1. CaMgAg4 in F-43m: r2SCAN shear modulus 24 GPa, Young's modulus 64 GPa
2. MgGa2GeN4 in Pmn21: r2SCAN shear modulus 102 GPa, Young's modulus 257 GPa
3. TlInSe2 in Fd-3m: r2SCAN shear modulus 19 GPa, Young's modulus 50 GPa
4. Mo3Si4 in I4/mmm: PBEsol shear modulus 172 GPa, Young's modulus 412 GPa
5. SrAg6Al4Ge2O12 in C2/m: r2SCAN shear modulus 63 GPa, Young's modulus 162 GPa
6. LaMg3 in Fm-3m: r2SCAN shear modulus 29 GPa, Young's modulus 70 GPa
7. cubic perovskite PbMoO3 in Pm-3m: r2SCAN shear modulus 65 GPa, Young's modulus 176 GPa
8. NaLiB2C2 in P-6m2: r2SCAN shear modulus 129 GPa, Young's modulus 301 GPa
9. Hf4InGaC2 in P-6m2: r2SCAN shear modulus 105 GPa, Young's modulus 253 GPa
10. Cu3VSe4 in P-43m: r2SCAN+rVV10 shear modulus 25 GPa, Young's modulus 62 GPa
11. SrLa3Mn4Sn4 in Pm: r2SCAN shear modulus 34 GPa, Young's modulus 86 GPa
12. ordered Ge0.9Si0.1 in Cmcm: r2SCAN shear modulus 52 GPa, Young's modulus 126 GPa